Calculated properties

PBEsol predicts that ScZn2Zr (space group Fm-3m, #225) (remark: without LO-TO splitting) has a highest zone-center phonon of 233 cm-1.
PBEsol predicts that OSe3Te (space group P1, #1) (+2% biaxial strain in the (010) plane) (remark: without LO-TO splitting) has a highest zone-center phonon of 561 cm-1.